compound & case & functional & remark & result \\
\hline
gaseous tetrakis(diethylamido)hafnium (Hf(NEt2)4) & Hf atom (bonded to 4 N), isolated molecule & HSE06 ΔSCF on r2SCAN+rVV10 geometries & its lab check passed, but lacked some of these elements; less sure for a transition metal in a compound & hafnium 4f7/2 core-electron binding energy shift (ΔCEBE) from Hf bonded to 4 Cl in gaseous HfCl4 -4.22 eV \\
a single Ir adatom on one layer of pseudomorphic Cu on Ir(111) & - & transition-state theory on r2SCAN+rVV10 & not checked against measurements; the added element's arrangement is assumed; the prefactor is assumed, and may be tenfold off & exchange frequency per pathway with a surface atom at 25 °C 5.1e+08 s⁻¹; exchange frequency per pathway with a surface atom at 100 °C 2.8e+09 s⁻¹; exchange frequency per pathway with a surface atom at 250 °C 1.9e+10 s⁻¹; exchange frequency per pathway with a surface atom at 400 °C 5.5e+10 s⁻¹ \\